Simulation summary

compound; symmetry; system; theory; remark; result
Mg3ZnSe4; P-43m; Zn vacancy; r²SCAN+rVV10 with HSE06 band edges; -; emission linewidth at room temperature for electron capture by the -1 charge state 0.41 eV
2H-WSe2; -; P interstitial, in the growth limit that most favours this defect; r²SCAN+rVV10 with HSE06 band edges; -; defect formation enthalpy with the Fermi energy at midgap 2.53 eV
zincblende MgS; -; Mg-site Pr, in the growth limit that most favours this defect; r²SCAN with HSE06 band edges; further charges may be stable; defect formation enthalpy with the Fermi energy at midgap 0.62 eV
barium cadmium antimonide Ba2Cd2Sb3; C2/m; (001) surface plane, terminated by Ba over Sb; r²SCAN+rVV10; -; WF 3.48 eV
NaBS2O8; P2/c; O-site F, Wyckoff site 4g, x = 0.16, y = 0.15, z = 0.99, growth conditions minimizing the defect's E_form; r²SCAN with HSE06 band edges; -; "formation energy in the +1 charge state with the Fermi level at the valence band maximum -1.52 eV; formation energy in the 0 charge state with the Fermi level at the valence band maximum 1.55 eV; formation energy in the -1 charge state with the Fermi level at the valence band maximum 6.23 eV"
gamma2-Al8Mn5; -; (10-11) surface plane, terminated by Al over Mn2Al and, on the other side, terminated by 2 Al over 3 Al; r2SCAN; -; "surface energy averaged over both terminations 1.35 J m-2; directionally averaged mean tensile surface stress f 1.8 N/m"
cobalt nickel silicide Co7NiSi16; Fm-3m; (100) surface plane, terminated by Co3Ni over 8 Si; r2SCAN; -; WF 3.90 eV
barium germanide Ba2Ge; Pnma; (001) surface plane, terminated by Ba over Ge; r2SCAN; -; surface energy γ 0.44 J m-2
bismuth indium sulfide Bi3In4S10; P-1; S-site F, Wyck. 2i, x/a = 0.38, y/b = 0.46, z/c = 0.67; r²SCAN with HSE06 band edges; further charges may be stable; "transition level (+/-) above Ev 1.47 eV; transition level (+/-) below Ec 0.11 eV"
Hf3SiO8; I-42m; (112) surface, ending in 3 O over O and Hf3Si, from the bulk band edges; r2SCAN; -; electron affinity (EA) 3.43 eV
barium aluminum niobium oxide BaAlNbO5; C2/c; Ba-site Er; r²SCAN with HSE06 band edges; "further charges may be stable; 4f levels left out"; "donor level (+/0) above Ev 3.86 eV; donor level (+/0) below Ec 0.62 eV"
Gd5Y11O24; P1; (-311) surface, ending in 3 O over 3 O, 3 O, 3 O and Gd2Y4, from the bulk band edges; HSE06; -; E_vac − E_VBM 6.71 eV
calcium fluoride CaF2; Fm-3m; Ca-site Na neighboring a Ca monovacancy; PBE0; "the host may rearrange around Na_Ca–v_Ca(0); the host may rearrange around Na_Ca–v_Ca(-1)"; acceptor level (0/-) above Ev 1.83 eV
barium strontium titanium sulfide BaSrTiS4; P2_1/m; S monovacancy, on the 2e position, fractional coordinates 0.92, 0.25, 0.64; HSE06; further charges may be stable; "double donor level (2+/+) above Ev 2.29 eV; double donor level (2+/+) below Ec 0.84 eV"
Ag2AsOF5; Imm2; (110) surface plane, terminated by F over Ag; r2SCAN; -; surface energy γ 0.05 J m-2
GdSeI; Pmmn; -; r²SCAN+rVV10; -; size of the spin moment per gadolinium atom with spin-orbit interaction included 6.96 μ_B
L12 Pt3Co; -; dilute limit of Cu doping; r2SCAN; "it replaces Co; with a chemical potential of -0.44 eV for the replaced atom"; ΔH_sol (elemental solute reference) -0.47 eV
Zr3Si0.25As0.75; P42/n; random alloy; r2SCAN; -; E_f -0.78 eV per atom
calcium ferrite-type In2SrO4; -; O-site Cl, Wyckoff 4c, x = 0.48, y = 0.25, z = 0.28; HSE06; further charges may be stable; "donor level (+/0) above Ev 3.46 eV; donor level (+/0) below Ec 0.02 eV"
PF5; I4/m; (110) surface plane, terminated by F over F and PF; r²SCAN+rVV10; -; mean tensile surface stress (τ11 + τ22)/2 0.0 N/m
BS; R3m; -; HSE06; -; theoretical monolayer energy gap 3.86 eV
cesium copper sulfide CsCuS4; P2_12_12_1; Cu monovacancy; r²SCAN+rVV10 with HSE06 band edges; From another starting structure this defect rearranged the whole cell, so a lower form exists, its energies are upper limits, and its levels may be wrong; "donor level (+/0) above Ev 0.49 eV; donor level (+/0) below Ec 2.35 eV; acceptor level (0/-) above Ev 0.92 eV; acceptor level (0/-) below Ec 1.93 eV"
ZnBa2TeO6; R-3m; (0001) surface plane, terminated by half a plane of Zn over BaO3, from the bulk band edges; HSE06; -; E_vac − E_VBM 4.66 eV
orthorhombic Ru2Si3; -; (100) surface plane, terminated by Si over Si and Ru; r2SCAN; -; WF 4.89 eV